Simulation summary

formula & symmetry & case & functional & remark & work function [eV] \\
\hline
(11-20) BaPdNiZn surface & R3m, No. 160 & 8.6 Å film & HSE06 & - & 2.84 \\
(001) Ba2Pb surface & Pnma, No. 62 & 10.6 Å film & rev-vdW-DF2 & - & 2.20 \\
(001) Ca2Ag3In2 surface & C2/m, No. 12 & 13.1 Å film & r2SCAN & - & 3.80 \\
ZrVTe4 & - & 2D slab & r2SCAN & - & 5.22 \\
(010) NbPdSi surface & Pnma, No. 62 & 3.7 Å film & r2SCAN & - & 4.39 \\
Au2GeSb & Pmmn & (100) surface, 12.5 Å film & PBEsol & - & 4.56 \\
(11-20) BaPdZn2 surface & R3m, No. 160 & 6.6 Å film & HSE12s & - & 2.86 \\
(10-10) Y3PtAl3Si2 surface & P-62m, No. 189 & 11.8 Å film & r2SCAN & - & 2.95 \\
TiAl & Pmma & (010) surface, 5.8 Å film & r²SCAN+D3(BJ)-ATM & - & 4.04 \\
TiCu2Al & Fm-3m & (110) surface, 6.3 Å film & HISS & - & 4.66 \\
Ag3In & Pmmn & (100) surface, 7.1 Å film & LDA & - & 4.79 \\
(110) ZrAuGa surface & Pnma, No. 62 & 6.9 Å film & HSE06 & - & 4.11 \\
Ti3TaMn2 & - & film with its surfaces parallel to the (101) planes, about 11 Å thick (on the ordered crystal's own axes) & r2SCAN & doubtful & 3.77 \\
LiTaRuSi & F-43m & (110) surface, 19.1 Å film & rev-vdW-DF2 & - & 3.83 \\
AuCu2Zn & - & film with its surfaces parallel to the (110) planes, about 9 Å thick ({101} on the underlying tetragonal axes), with Hg for the outermost Au & r2SCAN & doubtful & 4.66 \\
(100) YNbSi surface & P4/nmm, No. 129 & 11.9 Å film & LDA & - & 3.82 \\